First-principles data

Calculations on an O vacancy with added H near the interface of SiO2 on the polar faces of GaN (1.2 Å into the amorphous SiO2 from interface 1, the Ga face, (0001), of GaN against SiO2) with HISS (remark: one site in one model; includes a wider rearrangement of the stack; the same calculation in HSE06 missed its lab check) yield a thermodynamic charge transition level ε(+1/-1) referenced to the GaN valence band maximum of 3.47 eV.
Calculations on a near-interface Ga dangling bond (three N neighbours) with an extra F, Si3N4 on polar-face GaN (0.6 Å inside GaN from interface 1, Si3N4/GaN on the (0001) Ga face) with HISS (remark: one site in one model; a metastable level in HSE06; the glass itself may hold the carrier; a lower structure may be missing; the passivant also bonds to other atoms; the carrier is trapped on other atoms nearby; the same calculation in HSE06 missed its lab check) yield a thermodynamic charge transition level ε(+1/0) referenced to the GaN valence band maximum of 0.93 eV.
With HISS, we obtain for Ca on Ga's site with added H near the interface of Al2O3 on GaN(0001) (3.3 Å inside GaN from interface 1, Al2O3/GaN on the (0001) Ga face) (remark: one site in one model; involves a charge at which the stack's own anions bond to each other; its depth differs with its charge; the same calculation in HSE06 missed its lab check) a thermodynamic charge transition level ε(+2/0) referenced to the GaN valence band maximum of 0.65 eV.
Calculations on an N vacancy with 2 F atoms added near the interface between HfO2 and GaN(0001) (1.5 Å inside GaN from interface 1, HfO2/GaN on the (0001) Ga face) with HISS (remark: one site in one model; one charge is only metastable; includes a wider rearrangement of the stack; the same calculation in HSE06 missed its lab check) yield a thermodynamic charge transition level ε(+1/0) referenced to the GaN valence band maximum of 4.65 eV.